Simulation summary

With r2SCAN+U, we obtain for Fe5O4(PO4)2 [P-1] a density of 4.29 g/cm³.